First-principles data

Within LDA, Sr6Se2TeS3 (#8) (remark: doubtful: it includes the strain energy of another functional's geometry) is found to have an E_mix (ref. Sr3SeTe2 and Sr3SeS2, both P-3m1) of 21.41 meV per atom.